r²SCAN run on interstitial C near the interface of SiO2 with the polar 4H-SiC faces, (0001) and (000-1), 3.3 Å into the amorphous SiO2 from interface 1, the Si face, (0001), of 4H-SiC against SiO2, bonded to 1 O + 1 Si at charge +2, bonded to 1 O + 2 Si at charge -2 (remark: one site in one model; includes a wider rearrangement of the stack; the same calculation in HSE06 missed its lab check) finished: thermodynamic transition level ε(+1/0) relative to the 4H-SiC valence band maximum = 0.14 eV, thermodynamic transition level ε(0/-1) relative to the 4H-SiC valence band maximum = 2.14 eV